Computed values

HSEsol gives Cu2CrScO4 (space group C2/m) a theoretical band gap of 3.3 eV. PBEsol+D3(BJ) gives InAl3AsSb3 (space group Cm) (at 1 GPa) a theoretical band gap of 0.4 eV. r2SCAN meta-GGA predicts that Au<sub>3</sub>O<sub>2</sub> (space group R-3m) has a theoretical band gap of 0.0 eV. HSE06 hybrid DFT gives gallium(III) telluride (Ga<sub>2</sub>Te<sub>3</sub>) (space group I4<sub>1</sub>md) ((001)-plane biaxial strain: +0.75%) a theoretical band gap of 1.7 eV. When unstrained Ga2Te3 (defect zincblende, F-43m) is measured, the band gap is 1.35 eV. DFT (PBEsol) predicts that CsRhF6 (space group R-3) has a theoretical band gap of 0.0 eV. r2SCAN meta-GGA predicts that Na3Sr2CaAsSb2 (space group Amm2) has a theoretical band gap of 1.6 eV. AM05 predicts that Mg<sub>2</sub>CdHgSe<sub>4</sub> (space group I-4) has a theoretical band gap of 1.3 eV. DFT (PBEsol) gives CaAgSn (space group C2) a theoretical band gap of 0.0 eV. RS-DDH+SOC predicts that Al<sub>2</sub>TeS<sub>4</sub> (space group C2/m) (cell parameters taken from Ga<sub>2</sub>TeS<sub>4</sub>) has a theoretical band gap of 2.8 eV. HSE06 hybrid DFT gives CsAgPbF6 (space group P312) a theoretical band gap of 3.5 eV. HISS predicts that Ag<sub>3</sub>AsSe<sub>4</sub> (space group P-43m) ((111)-plane biaxial strain: -1.6%) (remark: doubtful) has a theoretical band gap of 0.8 eV. PBE0 gives ScGaAl2N4 (space group Cmmm) (+1.2% uniaxial strain along [100]) a theoretical band gap of 4.2 eV. HSE03 predicts that ZrNb<sub>3</sub>C<sub>3</sub> (space group R3m) has a theoretical band gap of 0.0 eV. DFT (PBEsol) predicts that Zr<sub>3</sub>SnO (space group Pm-3m) has a theoretical band gap of 0.0 eV. BEEF-vdW gives β-BaZrP<sub>2</sub>O<sub>8</sub> a theoretical band gap of 4.0 eV. HSE06 hybrid DFT gives Hf2Pt2GeSn (space group R3m) a theoretical band gap of 1.3 eV. HSE06+D3(BJ) gives IrRh2P3I5Cl (space group Cm) a theoretical band gap of 0.7 eV. DFT-LDA gives Cd4HgSeTe4 (space group I-4m2) a theoretical band gap of 0.2 eV. HSE06 hybrid DFT gives YRh<sub>2</sub>NiB (space group P4/mmm) (ε_[100] = -2%, uniaxial) a theoretical band gap of 0.0 eV. HSE06 hybrid DFT predicts that La<sub>4</sub>Pd<sub>3</sub>O<sub>8</sub> (space group I4/mmm) ((001)-plane biaxial strain: +0.8%) has a theoretical band gap of 0.0 eV. r2SCANh predicts that alpha-PbBiVO<sub>5</sub> has a theoretical band gap of 3.8 eV. revPBE0+SOC predicts that wolframite-type scandium tantalate has a theoretical band gap of 6.6 eV. DD-RSH-CAM predicts that CuAu-ordered GaAlN<sub>2</sub> has a theoretical band gap of 4.8 eV. GLLB-SC predicts that Mg<sub>2</sub>Cd<sub>2</sub>SSe<sub>3</sub> (space group P3m1) has a theoretical band gap of 2.5 eV.